Calculated properties

orthorhombic Zn$_3$Fe$_2$GeS$_8$ in Aem2, #39
functional: DFT (r2SCAN)
ΔE$_f$: -0.66 eV per atom

DyPtAu in Pnma
functional: DFT (r2SCAN)
bulk elastic modulus: 129 GPa